Computed values

| formula | system | method | remark | net spin on all the B atoms [electrons] | net spin on all the C atoms [electrons] | net spin on all the N atoms [electrons] |
|---|---|---|---|---|---|---|
| hexagonal BN | C–vacancy complex (C_B–V_N), at the measured lattice, charge -1, spin 1/2, about C1 symmetry | PBEsol on HSE06 geometries | this charge is never the stable one | 0.21 | 0.54 | 0.25 |